DFT results

a-GeS2, one CO molecule by transition-state theory on rev-vdW-DF2 on r²SCAN+rVV10 geometries (remark: not checked against measurements; a learned potential made the glass; uncertain by an order of magnitude or more; a real film may be far more permeable; in some cells the barrier is only a lower bound for its path, or one of the path's saddles is unconfirmed, so the barrier may be too low) => log10 of the permeability in mol/(m s Pa) (dilute gas, 25 °C, median over 5 cells) -23.6, log10 of the permeability in mol/(m s Pa) (dilute gas, 200 °C, median over 5 cells) -20.4, log10 of the permeability in mol/(m s Pa) (dilute gas, 400 °C, median over 5 cells) -18.7
borosilicate glass with an atomic ratio B:Si = 4:15 (modeled as Si30B8O72), one N2 molecule by transition-state theory on PBE0-D3(BJ) on r²SCAN+rVV10 geometries (remark: not checked against measurements; the glass is a bond-switching model; may hold only below about 10^5 Pa; uncertain by an order of magnitude or more; a real film may be far more permeable) => log10 of the permeability in mol/(m s Pa) (dilute gas, 25 °C, median over 5 cells) -29.4
a-Ta2O5, one triplet O2 molecule, at one supercell's bottleneck, with a closest O–O contact of 2.29 Å and its centre 2.19 Å from the nearest atom of the empty host by transition-state theory on r²SCAN+rVV10 (remark: not checked against measurements; a learned potential made the glass; bonds of the glass change; the search can miss sites where the gas takes an electron or reacts; the gas only turns or shifts at the saddle; the top is approximate, as no saddle converged; uncertain by an order of magnitude or more; a real film may be far more permeable) => log10 of the permeability in mol/(m s Pa) (that cell's, dilute gas, 25 °C) -50.4, log10 of the permeability in mol/(m s Pa) (that cell's, dilute gas, 200 °C) -37.4, log10 of the permeability in mol/(m s Pa) (that cell's, dilute gas, 400 °C) -30.8
amorphous Sc2O3, one Kr atom by transition-state theory on PBE0-D3(BJ) on r²SCAN+rVV10 geometries (remark: not checked against measurements; a learned potential made the glass; uncertain by an order of magnitude or more; a real film may be far more permeable; in some cells a lower path may be missing, or counted from a lower form of the glass, or one of the path's saddles is unconfirmed, so the barrier may be too low) => log10 of the permeability in mol/(m s Pa) (dilute gas, 25 °C, median over 5 cells) -112.3, log10 of the permeability in mol/(m s Pa) (dilute gas, 200 °C, median over 5 cells) -76.1, log10 of the permeability in mol/(m s Pa) (dilute gas, 400 °C, median over 5 cells) -57.7